DFT results

A15 trivanadium silicide / r2SCAN / lattice constant a: 4.682 Å / crystal density: 5.853 g/cm3 / mean nearest-neighbour distance: 2.410 Å [experiment: a = 4.712 Å, density 5.74 g/cm³ (cubic, theoretical density)]
Ta2NbGe6 in C222 / PBEsol / lattice constant a: 4.941 Å / lattice constant b: 8.560 Å / cell length c: 6.739 Å / crystal density: 10.38 g/cm3 / mean nearest-neighbour distance: 2.654 Å